Calculated properties

1. PbReO3 in Fd-3m: r2SCAN meta-GGA occupied O p-band center -5.40 eV